Calculated properties

Formula & System & Method & Remark & Result \\
\hline
the reaction CHCHO* → CHCO* + H* on Rh(100) & - & r²SCAN+rVV10//rev-vdW-DF2 & the same calculation in rev-vdW-DF2 missed its lab check & activation energy from the adsorbed reactant 0.67 eV \\
α-aluminum oxide & Zr at the Al position paired with Zr at the Al position, charge +1, spin 1/2, about D3 symmetry, nucleus: O with 2 Al at 1.86 Å and 2 Zr at 2.16 Å, 2.16 Å from the atom with the most spin, mean of 3 alike & HSE & - & ¹⁷O principal hyperfine coupling constant (smallest in magnitude) -1.40 MHz; ¹⁷O principal hyperfine coupling constant (middle by magnitude) -2.00 MHz; principal component of A(¹⁷O) with the largest absolute value -17.3 MHz; core spin-polarisation contribution to A_iso(¹⁷O) 2.85 MHz \\
fluorinated (-111) surface of monoclinic HfO₂ with 18.3 F atoms per nm² & intact adsorbed AlCl3, coverage 0.76 × 10¹⁴ cm⁻² & r²SCAN on r²SCAN+rVV10 geometries & the surface is metastable, as it has a lower form; a bond of the surface opens & adsorbate-induced vacuum level shift relative to the adsorbate-free surface -0.21 eV \\
a-In-Zn-O (cation ratio In:Zn = 1:1) & In atom (bonded to 5 O at 2.11 to 2.18 Å), quenched, defect-free, sample ID 6 & r²SCAN & such values missed their lab check, which had only other elements; a learned potential made the glass & ¹¹⁵In C_Q 132 MHz; electric field gradient asymmetry parameter 0.89 \\